Simulation summary

DFT (PBEsol) predicts that the band of the O-H stretch of hydrogen-bonded OH bonded to Si (one mode per cell) at the reacting site after the step O-MoOCl3* + NH3 → O-MoOCl2(NH2)* + HCl (earlier: MoOCl4 binds at O-H and loses Cl as HCl) on Q³ α-cristobalite SiO2(101) surface (4.9 SiOH nm⁻²) (computational cell 1.6 nm² in area) (remark: such values missed their lab check in r2SCAN+rVV10; the product may have lower forms) has a vibrational frequency in the harmonic approximation of 3216 cm-1.

HSE06 on r2SCAN geometries predicts that Mg_i in amorphous Ta3N5 (EF = Eg/2 above the VBM) (remark: not checked against measurements; a learned potential made the glass) has a ground-state charge state of 2 e.

LAK on r2SCAN geometries predicts that an In atom (bonded to 6 O; to 7 O without the defect; 2.62 Å from the defect) at interstitial H (charge -1; as a hydroxyl; nearest metals Ga at 2.3 Å, Ga at 2.6 Å, In at 2.6 Å, Ga at 2.6 Å and In at 2.7 Å) in amorphous In-Ga oxide (In:Ga = 1:1) (remark: such values missed their lab check, which had only other elements; a learned potential made the glass; metals trap two of the electrons, and in HSE06 such forms are almost never as stable as charge +1; includes a lasting rearrangement of the glass) has a ¹¹⁵In quadrupolar coupling constant C_Q of -180 MHz.

ωB97M-V//ωB97X-D3(BJ) gives the gas-phase reaction Co(tmeda)Cl2 + CH3 → Co(CH3N(CH2)CH2CH2N(CH3)CH3)Cl2 + CH4 (tmeda: tetramethylethylenediamine) (remark: this method missed its lab check on transition metals' reaction enthalpies; spin-contaminated) a ΔHr(T = 298 K) of -73.9 kJ/mol, a ΔG_rxn (100 °C, 1 bar) of -68.2 kJ/mol, a ΔG_rxn (200 °C, 1 bar) of -66.5 kJ/mol, a ΔG_rxn (300 °C, 1 bar) of -64.8 kJ/mol and a ΔG_rxn (400 °C, 1 bar) of -63.0 kJ/mol.